Calculated properties

With r2SCAN meta-GGA, we obtain for NbRuCo2 (Pmm2) (+1% uniaxial strain along [100]) a density of states within about 0.4 eV of the Fermi level of 0.928 states/eV per atom. Calculations on Al2InAs3 (P3m1, No. 156) with HSE06 hybrid DFT yield a theoretical band gap of 1.70 eV. With LDA (VWN), we obtain for NiAs-type aluminum phosphide (P63/mmc, No. 194) (P = 2 GPa, initial structure type NiAs) (remark: doubtful: it includes the strain energy of another functional's geometry) an enthalpy relative to the P63/mmc structure of -480.4 meV/atom. With DFT-LDA, we obtain for Al3PAs2 (I-4m2, No. 119) (+0.75% strain applied along the [100] axis) a lowest optical phonon at the zone centre (negative if imaginary) of 90.09 cm⁻¹, a mean electronic relative permittivity of 9.121 and a long-wavelength refractive index (mean over directions) of 3.020.